First-principles data

According to r2SCAN+U, kieserite-type FeSO4·H2O (remark: in its own antiferromagnetic order) has a net magnetization of 0.00 μB per atom. According to rVV10, C15 ZrCo2 (Fd-3m) has a net magnetization of 0.11 μB per atom. In experiments on FeGe (B20, P213), the saturation moment per atom is 0.5 μB (bulk, field-saturated helimagnet). At the PBE+D3 level, hexagonal iron monogermanide (remark: in its own antiferromagnetic order) shows a net magnetization of 0.00 μB per atom. When BiFeO3 (perovskite) is measured, the saturation moment per atom is 0.01 μB (in a saturating field, 5 K, weak ferromagnetism of canted antiferromagnet, epitaxial film, SQUID magnetometry). At the AM05 level, R-phase bismuth iron oxide (remark: in its own antiferromagnetic order) shows a net magnetization of 0.00 μB per atom.